Computed values

CH2NH on Al-terminated Ni2Al3(10-11) by RPBE//rev-vdW-DF2 (remark: the same calculation in rev-vdW-DF2 missed its lab check on binding energies) → harmonic free energy of adsorption at 10 Pa (200 °C) -0.68 eV, harmonic free energy of adsorption at 10 Pa (300 °C) -0.41 eV, harmonic free energy of adsorption at 10 Pa (400 °C) -0.14 eV